Computed values

An O atom (bonded to 1 Ga and 2 Zn; to 1 Ga and 3 Zn without the defect; 3.87 Å from the defect) at an O vacancy (charge 0; the missing O was bonded to 1 In, 1 Ga and 2 Zn; nearest metals Ga at 1.7 Å, Zn at 1.8 Å, Zn at 2.3 Å, In at 2.4 Å and Zn at 3.2 Å) in glassy InGaZnO4 was studied in DFT (r2SCAN) (remark: not checked against measurements; a learned potential made the glass; with the core hole its sign may differ), where its O 1s binding energy shift without final-state effects, relative to the O average in the defect-free film equals -0.07 eV and its initial-state contribution to the O 1s binding energy shift, referenced to the same atom with no defect present equals -0.53 eV.